{"formula": "BaMgSi3", "sg": "I-4m2", "xc": "r2SCAN+rVV10", "ΔEf [eV/atom]": -0.19}
{"formula": "Hf2Pd2LiAg", "sg": "Amm2", "xc": "hybrid DFT (HSE06)", "calculated band-gap energy [eV]": 0.00}
{"formula": "K2Ca2I5Br", "sg": "P1", "xc": "PET-OMat-S (machine-learned potential)", "shear modulus (VRH average) [GPa]": 4.44, "E_Hill [GPa]": 11.90, "ω_max(Γ) of the simulation cell [cm⁻¹]": 186.2, "mixing enthalpy with respect to R-3 KCaBr3 and R-3 KCaI3 [meV atom⁻¹]": 3.178, "νH": 0.339, "longitudinal sound speed in the polycrystalline material [km/s]": 2.387}
{"formula": "MgCdHg3S5", "sg": "R3m", "case": "-4.5% biaxial strain in the (10-10) plane, other dimensions held", "xc": "DFT (LDA)", "remark": "doubtful: the gap is so narrow that the bands may be crossed or inverted", "calculated band-gap energy [eV]": 0.12}
{"formula": "HfZrPt2Ga4", "sg": "Amm2", "case": "at 4 GPa", "xc": "DFT (r2SCAN)", "atomic volume [A^3/atom]": 16.3}
{"formula": "CdInPd3Si", "sg": "R3m", "xc": "PBEsol+DMFT", "calculated band-gap energy [eV]": 0.00}
{"formula": "HfTiRuPtSb2", "sg": "Cc", "xc": "r2SCAN+rVV10", "atomic volume [A^3/atom]": 20.0}
{"formula": "ordered Hf0.5Ti0.5S2", "sg": "C2/c", "xc": "rVV10", "calculated band-gap energy [eV]": 0.34}
{"formula": "MgRh2PtB", "sg": "P4/mmm", "xc": "hybrid DFT (HSE06)", "atomic volume [A^3/atom]": 13.6}
{"formula": "RbWF6 (rubidium hexafluorotungstate(V))", "sg": "R-3", "xc": "DFT (LDA)", "remark": "doubtful: the cells may be in different spin or electronic states, so their differences needn't come from the stated change", "DOS within ~0.2 eV of EF [states/eV per atom]": 1.915}
{"formula": "Na2SiSO6", "sg": "R3", "xc": "DFT (PBEsol)", "total (electronic + ionic) dielectric constant": 8.0}
{"formula": "Cd2Sn2SSe3", "sg": "P3m1", "xc": "DFT (PBEsol)", "remark": "doubtful", "one-third of the trace of the high-frequency dielectric tensor": 9.752, "n∞ (orientational average)": 3.123}
{"formula": "YTiS", "sg": "P4/nmm", "xc": "DFT (LDA)", "DOS within ~0.2 eV of EF [states/eV per atom]": 1.111, "spin polarisation in the vicinity of the Fermi level [%]": -19.76, "largest on-site spin moment [μ_B]": 0.162}
{"formula": "LuNiGa", "sg": "P-6m2", "case": "on the lattice of LaNiGa", "xc": "DFT (PBEsol)", "DOS within ~0.2 eV of EF [states/eV per atom]": 0.786, "mean magnitude of the group velocity on the Fermi surface [10⁵ m/s]": 5.075, "largest on-site spin moment [μ_B]": 0.000}
{"formula": "Ti2CuAg3", "sg": "P-6m2", "case": "+1.5% biaxial strain in the (11-20) plane, other dimensions held", "xc": "HSE03", "calculated band-gap energy [eV]": 0.00}
{"formula": "MnCo2", "sg": "Fd-3m", "xc": "PBEsol+SOC", "net magnetic moment μ [μ_B/atom]": 2.28}
{"formula": "ZnSiAsSb", "sg": "Cc", "xc": "hybrid DFT (HSE06)", "calculated Eg^dir [eV]": 1.545, "harmonic average of the effective mass of holes over crystal directions [mₑ]": 0.166}
{"formula": "Sr2NBr (strontium nitride bromide)", "sg": "R3m", "xc": "RS-DDH", "calculated band-gap energy [eV]": 3.13}
{"formula": "HfTa3Nb2C6", "sg": "P3m1", "xc": "revTPSS", "DOS within ~0.4 eV of EF [states/eV per atom]": 0.309}
{"formula": "Ba3MoO6", "sg": "C2/m", "case": "+1.5% biaxial strain in the (001) plane, other dimensions held", "xc": "DFT (r2SCAN)", "total (electronic + ionic) dielectric constant": 46.0}
{"formula": "SrSn2Ge2", "sg": "P-3m1", "xc": "hybrid DFT (HSE06)", "ΔEf [eV/atom]": -0.23}
{"formula": "Ga5Al2As4Sb3", "sg": "R3m", "xc": "SevenNet-0 (machine-learned potential)", "remark": "without LO-TO splitting", "top zone-centre optical mode [cm⁻¹]": 324}
{"formula": "Sc2Ga2AlN5", "sg": "R3m", "xc": "EV93", "harmonic average of the effective mass of holes over crystal directions [mₑ]": 0.690}
{"formula": "Y4ZrAl5", "sg": "P4/mmm", "xc": "hybrid DFT (HSE06)", "calculated band-gap energy [eV]": 0.00}
{"formula": "Mg2In", "sg": "P-62m", "xc": "rSCAN", "remark": "doubtful", "DOS within ~0.2 eV of EF [states/eV per atom]": 0.287}
{"formula": "rhombohedral aluminum carbide", "sg": "R-3m", "case": "-0.5% uniaxial strain along [1-100]", "xc": "DFT (r2SCAN)", "lowest ω_opt(Γ) (< 0 if imaginary) [cm⁻¹]": 179.0, "average κL at room temperature [W/m·K]": 29.51, "κph(300 K) perpendicular to the c axis [W/m·K]": 30.28, "c-axis κ_lat at room temperature [W/m·K]": 27.97, "mean phonon thermal conductivity κph at room temperature, excluding phonon-isotope scattering [W/m·K]": 29.56}
{"formula": "CsAg2RhF6", "sg": "R-3", "case": "+1.6% uniaxial strain along [11-20], other dimensions held", "xc": "hybrid DFT (HSE06)", "calculated Eg^dir [eV]": 4.026}
{"formula": "SnGe3Se3Te", "sg": "Pm", "xc": "r2SCAN+rVV10", "harmonic average of the effective mass of holes over crystal directions [mₑ]": 0.381}
{"formula": "CaY2Pt2Au", "sg": "I4mm", "xc": "DFT (r2SCAN)", "atomic volume [A^3/atom]": 21.9}
{"formula": "CsRb3Pb4Br12", "sg": "Pm", "xc": "DFT (PBEsol)", "bulk modulus [GPa]": 16}
{"formula": "NaLiTiTeO6", "sg": "R3", "xc": "DFT (PBEsol)", "shear modulus (VRH average) [GPa]": 34.30, "E_Hill [GPa]": 84.87, "elastic stiffness c11 [GPa]": 208.8, "elastic stiffness c12 [GPa]": 94.39, "elastic stiffness c13 [GPa]": 12.44, "elastic stiffness c33 [GPa]": 33.92}
{"formula": "Ga2Al2BSb5", "sg": "R3m", "xc": "DFT (r2SCAN)", "D_calc [g/cm3]": 5.000, "avg. NN distance rNN [Å]": 2.545, "unit cell dimension a [Å]": 4.235, "length of lattice vector c [Å]": 52.14, "mean radius of the first coordination shell around the antimony site [Å]": 2.597}